We ran HSE06 on NbAlO₄ in C2/c and found that its calculated energy gap is 4.2 eV.
We ran r2SCAN on a thin (101)-oriented layer of Al₄AuPd (thickness ≈ 14 Å, indexed as {111} in the underlying cubic cell, In substituted for the outermost Al) and found that its D(E) averaged from about 0.2 eV below to about 0.2 eV above E_F is 0.363 states/eV per atom.
We ran HSE06 on a thin (010)-oriented layer of SnCu₂S₃ (~11 Å thick, indexed on the ordered crystal's axes) (remark: doubtful) and found that its calculated lowest direct bandgap is 0.869 eV.
We ran HSE06 on a neutral B vacancy in LaRh2PtB in P4/mmm (30-atom cell, from the pure elements) (remark: doubtful: it includes the strain energy of another functional's geometry) and found that its formation energy E_f is 1.3 eV.
We ran r2SCAN on a neutral missing tantalum atom (site 2 of 2) in Ta₂Hf₃S₃Se₇ in P3m1 (45-atom supercell, elemental reference states) (remark: doubtful: it includes the strain energy of another functional's geometry) and found that its formation energy E_f is 3.5 eV.
When Ti substituting for Ta in Ta2W3Mo2 in C2/m (1 in 8) is calculated with HSE06, the D(E) averaged from about 0.4 eV below to about 0.4 eV above E_F is 0.479 states/eV per atom.
We ran HISS on the (110) surface of AgAsO3 in C2/m (16.3 Å film) and found that its E_vac − E_CBM is 4.7 eV.
We ran TM on In substituting for Ge in SnGe2As4 in P-42m (1 in 8) (remark: doubtful: it includes the strain energy of another functional's geometry) and found that its energy of substitution is 0.1 eV.
We ran r2SCAN+rVV10 on PdCoP in P4/nmm and found that its D(E) averaged from about 0.4 eV below to about 0.4 eV above E_F is 0.279 states/eV per atom.
When As substituting for S (site 4 of 4) in VSn3S4Te4 in P3m1 (1 in 12) is calculated with rVV10, the lattice constant a is 3.841 Å, the c is 25.20 Å, the average of the 3 shortest interatomic distances from the doping site is 2.775 Å and the volume change per atom is -0.696 %.
We ran MACE-MPA-0 (machine-learned potential) on GaNi₂Y in R3̄m (remark: without LO-TO splitting) and found that its highest phonon wavenumber at q = 0 (without LO–TO splitting) is 248 cm^-1.
When a neutral missing aluminum atom (next to 6 Al, 4 Ni and 4 Pt) in Al₄Ni₂PtRu in P4mm (32-atom supercell, elemental reference states) is calculated with r2SCAN, the formation energy E_f is 1.9 eV.
When a (001) slab of V₃Ti₂C₄ in C2/m (thickness t = 6.3 Å) is calculated with HSE06, the calculated energy gap is 0.0 eV.
When Ca substituting for K (14-fold site) in K5PdO2I in P4/mmm (1 in 20) is calculated with PBEsol, the energy of substitution is -0.6 eV.
We ran vdW-DF2 on NiCu₂V₁₈P₃ in P3 and found that its calculated energy gap is 0.0 eV.
When a (010) slab of HgCsFCl₂ in P2₁/m (thickness t = 11.2 Å) is calculated with HSE06, the ionization potential (IP) is 7.1 eV.
We ran PBEsol+DMFT on a neutral O vacancy (site 3 of 3) in Li2MnSiO4 in Pmn21 (32-atom cell) and found that its largest long-lived d-shell local moment in the paramagnetic state is 4.846 Bohr magnetons and its maximum equal-time d-shell moment is 4.862 Bohr magnetons.
We ran EAM (force field) on the (110) surface of TiAl8 in I4/mmm (12.2 Å film) and found that its surface energy is 0.7 J/m^2.
We ran PBEsol on a (112̄0) slab of CuKSe in P6₃/mmc (thickness t = 8.2 Å) and found that its calculated lowest direct bandgap is 1.464 eV.
When tetragonal TiSnO₃ is calculated with PET-MAD-S 1.6+D3(BJ) (machine-learned potential), the arithmetic mean of the Voigt and Reuss shear moduli is 38.80 GPa, the modulus of elasticity (Hill average) is 96.69 GPa, the single-crystal elastic constant C11 is 174.4 GPa, the single-crystal elastic constant C12 is 78.96 GPa, the single-crystal elastic constant C13 is 45.97 GPa and the single-crystal elastic constant C33 is 45.06 GPa.
We ran r2SCAN on the (110) surface of Fe2CuAl3 in P4/mmm (6.1 Å film) and found that its calculated energy gap is 0.0 eV.
We ran HSE06 on the (110) surface of AuBi in Fm-3m (6.2 Å film) (remark: doubtful: the k-mesh, or the interpolation on it, may be too coarse) and found that its work function φ is 4.4 eV.
When Cu₁₆FeBe₁₅ in Fm3̄m is calculated with HISS (remark: doubtful: the run may have ended in a false, metastable or unconverged electronic or spin state), the D(E) averaged from about 0.4 eV below to about 0.4 eV above E_F is 0.224 states/eV per atom, the spin polarization near the Fermi level is -7.70 % and the largest on-site spin moment is 3.192 Bohr magnetons.
We ran r2SCAN on WMo2Ru5 in Fmm2 and found that its Debye temperature from elastic constants is 465.3 K.